| Compound | Space group | System | Functional | E(1+/2+) - E$_{VBM}$ [eV] | E$_{CBM}$ - E(1+/2+) [eV] |
|---|---|---|---|---|---|
| Sr$_3$Ta$_6$Si$_4$O$_{26}$ | No. 189 | V$_\text{Sr}$ center | HSE06 hybrid DFT | 0.49 | 4.22 |